First-principles data

trigonal Mo₂SSeTe₂ [P3m1, No. 156], -2% isotropic strain within the (0001) plane; rev-vdW-DF2; average volume per atom 21.5 Å^3/atom
tetragonal BaSc₄Si₃ [P4/mmm, No. 123]; SevenNet-l3i5 (machine-learned potential); average volume per atom 24.2 Å^3/atom